Formula  Space group  Functional  V/N [Å³/atom]
ordered PbSn2S1.5Se1.5  P2/m  DFT (PBEsol)  25.7
Nb2CuZn3  P63/mmc  DFT (PBEsol)  14.2
LaZnSi  P63/mmc  r2SCAN meta-GGA  22.5
Sc2PtSn  P21/m  PET-MAD-S 1.6 (machine-learned potential)  20.8
Ni4S  P-421c  r2SCAN meta-GGA  10.9
Nb3MoCN2  Immm  DFT (PBEsol)  11.6
La2SnO5  Pbam  SCAN+rVV10  13.5
ordered BaMg2Sb0.5As0.5Bi  Cm  HSE06 hybrid DFT  31.8